Calculated properties

Crystal  Symmetry  Functional  Enthalpy of formation [eV/atom]
MgHgBr4  R-3m  r2SCAN+rVV10  -1.1
Sc6FeAl2  P-62m  r2SCAN  -0.2
C12H11N3O4  P21  r2SCAN+rVV10  -0.2
NaFe2(SO3)2(OH)·H2O  P-1  r2SCAN+U+rVV10  -1.4
ScZrAu2Ga2  P-6m2  r2SCAN  -0.7
barium platinate  C2/m  r2SCAN  -1.7
Cu3Au2Zn8  Cmmm  r2SCAN  -0.1
CuCo2O4  I41/amd  r2SCAN+U  -1.1
BeHfTe  Cmcm  r2SCAN+rVV10  -0.7
CsNaSb  I4/mmm  r2SCAN+rVV10  -0.5
Rb3TlPu2Se6  C2/m  r2SCAN+rVV10  -1.5
Y7Au2Se2  Imm2  r2SCAN  -1.1